compound; symmetry; theory; magnetic moment [μB per atom]
ZrNiP; Pnma; r²SCAN; 0.00
FeTeSe; Pmn2_1; r²SCAN; 0.00